titanium tritelluride (TiTe3) (space group P4/mmm) by r2SCAN -> density of states N(E) averaged over approximately E_F ± 0.2 eV 0.488 states/eV per atom, Fermi velocity averaged over the Fermi surface 7.814 10⁵ m/s, spin polarisation in the vicinity of the Fermi level 47.04 %, largest atomic spin magnetic moment 1.644 μ_B
Br2 Cl2 Cs2 F2 Ti1 (space group Fmmm) by PBEsol -> calculated direct gap E_g,dir 1.842 eV
Mn1 P1 Sr1 (space group P4/nmm), at 1.5 GPa by PBEsol -> density of states N(E) averaged over approximately E_F ± 0.2 eV 0.627 states/eV per atom, spin polarisation in the vicinity of the Fermi level -35.45 %, largest atomic spin magnetic moment 1.545 μ_B, magnetocrystalline anisotropy energy (positive for an easy axis) 0.101 meV per atom, magnetocrystalline anisotropy energy per unit volume (positive values favor an easy axis) 0.779 MJ/m³, orbital magnetic moment μ_L of the most magnetic species 0.022 μ_B
In1 Mg1 Ni1 Pt1 (space group F-43m), -1% uniaxial strain along [111] by vdW-DF3-opt2 -> calculated energy gap 0.00 eV
SrZrTeO6 (space group P312) by PBEsol (remark: without LO-TO splitting) -> ω_max(Γ) 668 1/cm
CaK2Se2 (space group P-3m1), +0.8% biaxial strain in the (10-10) plane by HSE06 -> unit cell dimension c 8.207 Å, ρ 2.851 g cm⁻³, mean nearest-neighbour distance 3.091 Å, minimum distance from Ca to its nearest neighbors 3.124 Å, longest Ca–X distance (X = first-shell neighbor) 3.167 Å, relative change in the (10-10) interplanar spacing -0.726 %
C6 Cl2 N4 S2 (space group P21/c), at 6 GPa by HSE06+D3 -> longest S–X distance (X = first-shell neighbor) 1.580 Å, ΔV/V_0 -21.91 %
Ca1 S3 Sr1 Zn1 (space group Cmcm) by PBEsol -> mean atomic volume 22.4 Å^3/atom